* Sn3GaNi4Ca2 (P-4m2, #115): DFT (r2SCAN) elastic modulus c11 131 GPa, elastic modulus c12 52.9 GPa, elastic modulus c13 81.5 GPa, elastic modulus c33 117 GPa, elastic modulus c44 0.2 GPa, elastic modulus c66 21.8 GPa
* clinopyroxene MgCaGe2O6: DFT (r2SCAN) elastic modulus c44 62.1 GPa, elastic modulus c55 51.6 GPa, elastic modulus c66 48.2 GPa, elastic modulus c15 30.2 GPa, elastic modulus c25 22.4 GPa, elastic modulus c35 33.8 GPa
* Mg5VRh6 (Cmmm): DFT (r2SCAN) elastic modulus c11 243 GPa, elastic modulus c12 87.5 GPa, elastic modulus c13 100 GPa, elastic modulus c22 242 GPa, elastic modulus c23 97.3 GPa, elastic modulus c33 218 GPa
* TbTlP2Se6 (P21, #4): r2SCAN+rVV10 elastic modulus c46 1.7 GPa
* Ca2MgSe3 (Immm): DFT (r2SCAN) elastic modulus c11 107 GPa, elastic modulus c12 24.8 GPa, elastic modulus c13 37.0 GPa, elastic modulus c22 112 GPa, elastic modulus c23 24.4 GPa, elastic modulus c33 107 GPa
* AgTe5 (Cmcm, #63): r2SCAN+rVV10 elastic modulus c11 128 GPa, elastic modulus c12 24.7 GPa, elastic modulus c13 30.5 GPa, elastic modulus c22 74.6 GPa, elastic modulus c23 51.4 GPa, elastic modulus c33 59.6 GPa
* dolomite-type BaTiB2O6: DFT (r2SCAN) elastic modulus c11 293 GPa, elastic modulus c12 83.3 GPa, elastic modulus c13 72.7 GPa, elastic modulus c33 87.8 GPa, elastic modulus c44 25.1 GPa, elastic modulus c14 12.9 GPa
* Cu3TaTe2S2 (Cmm2): DFT (r2SCAN) elastic modulus c11 97.5 GPa, elastic modulus c12 21.7 GPa, elastic modulus c13 20.3 GPa, elastic modulus c22 68.8 GPa, elastic modulus c23 16.2 GPa, elastic modulus c33 75.6 GPa
* Mn2MoP12 (C2/c, #15): DFT (r2SCAN) elastic modulus c46 13.9 GPa
* C17H9Cl2NO3Pb (P-1): r2SCAN+rVV10 elastic modulus c44 11.1 GPa, elastic modulus c55 5.8 GPa, elastic modulus c66 5.5 GPa, elastic modulus c14 2.1 GPa, elastic modulus c15 -1.1 GPa, elastic modulus c16 0.2 GPa
* Ba3Sb2S7 (C2/c, #15): r2SCAN+rVV10 elastic modulus c44 15.0 GPa, elastic modulus c55 18.4 GPa, elastic modulus c66 14.0 GPa, elastic modulus c15 3.0 GPa, elastic modulus c25 0.4 GPa, elastic modulus c35 1.0 GPa
* PdNi4Ta (F-43m, #216): DFT (r2SCAN) elastic modulus c11 387 GPa, elastic modulus c12 171 GPa, elastic modulus c44 126 GPa
* InAg6Ba2 (P-3m1, #164): DFT (r2SCAN) elastic modulus c11 62.1 GPa, elastic modulus c12 39.9 GPa, elastic modulus c13 43.9 GPa, elastic modulus c33 72.3 GPa, elastic modulus c44 23.0 GPa, elastic modulus c14 6.9 GPa
* Al3ZnSc2 (P63/mmc, #194): DFT (r2SCAN) elastic modulus c11 190 GPa, elastic modulus c12 41.5 GPa, elastic modulus c13 51.3 GPa, elastic modulus c33 166 GPa, elastic modulus c44 67.4 GPa
* claudetite II (As2O3) (P21/c, #14): r2SCAN+rVV10 elastic modulus c11 52.4 GPa, elastic modulus c12 22.7 GPa, elastic modulus c13 12.8 GPa, elastic modulus c22 60.7 GPa, elastic modulus c23 2.5 GPa, elastic modulus c33 25.6 GPa
* Ti2HfS (Cmcm, #63): DFT (r2SCAN) elastic modulus c44 82.9 GPa, elastic modulus c55 107 GPa, elastic modulus c66 96.2 GPa